compound, case, theory, remark, longitudinal surface stress along the 8.81 Å edge of the surface cell (negative if compressive) [N/m], surface stress component perpendicular to the 8.81 Å axis (positive in tension) [N/m], shear surface stress abs(f12) (axis 1 along the 8.81 Å lattice vector) [N/m]
isolated slab of 6 cation layers cleaved from bulk rutile GeO2 (P42/mnm) along the (101) plane, "(2×1) surface cell of 46 Å², 2 HF adsorbed per side", r²SCAN+rVV10, not checked against measurements, 1.53, 2.19, 0.00